Simulation summary

PBEsol predicts that Cs₂SnS₂O₈ (R3̄m) has an elastic constant C13 of 16.42 GPa, an elastic constant C33 of 32.08 GPa, an elastic constant C44 of 18.65 GPa, a Poisson's ratio (Hill average) of 0.320, a longitudinal speed of sound in a polycrystal of 3.166 km/s and a transverse speed of sound in a polycrystal of 1.630 km/s.

r²SCAN predicts that Ga₂Al₅P₇ (Imm2) has a hole mass (harmonic mean over directions) of 0.372 m_e.

HSE06 predicts that ordered MgSn₂S₂.₅Se₀.₅ (Pmm2) has a density of 4.585 g/cm³, a mean distance to the nearest neighbour of 2.715 Å, a lattice constant a of 3.946 Å, a lattice constant b of 5.740 Å, a lattice constant c of 12.20 Å and a mean distance from the Sn site to its 6 nearest neighbours of 2.912 Å.

BEEF-vdW gives ordered Cd₀.₂₅Hg₀.₂₅Zn₀.₅Se₀.₇₅Te₀.₂₅ (P1) a volume of 28.9 Å³/atom.